Q: What does PBEsol give for Ra2SO (Imm2)?
A: The V/N is 29 Å³/atom.